HSE06 run on ErMoO4Cl in C2/m (remark: 4f levels left out) finished: calculated energy gap = 3.76 eV
r2SCANh run on SnPbTe₂ in P4/mmm finished: calculated energy gap = 0.49 eV
DD-r2SCANH with spin-orbit coupling run on CdSr₂P₂ in Cmc2₁ finished: calculated energy gap = 1.92 eV
r2SCAN+rVV10 run on SiAs₄Te₈ in F4̄3m finished: calculated energy gap = 0.42 eV